First-principles data

Crystal, Case, Method, Remark, "Shortest N–Al distance between the molecule and the surface (N in the molecule, Al in the surface) [Å]", Maximum fractional increase in the molecule's N-C bond length upon adsorption [%], q_Bader of the adsorbed molecule [e]
clean a-Al2O3 surface, "aniline adsorbed, 1.11 nm² periodic slab model", r2SCAN+rVV10, one patch of a glass that a learned potential made, 2.03, 4, 0.03